DFT results

H hopping along Si⁰-Si²⁺-O at a Si(001)/SiO2 interface, model A (entry 20: Si-Si 2.36 Å, Si-O-Si 139°) with charge +1 / HSE06 / form. energy (ref. atom in c-Si and same-charge host): -1.38 eV / energy change ΔE of the diffusion jump: -0.168 eV / activation barrier Ea for the diffusion jump: 1.66 eV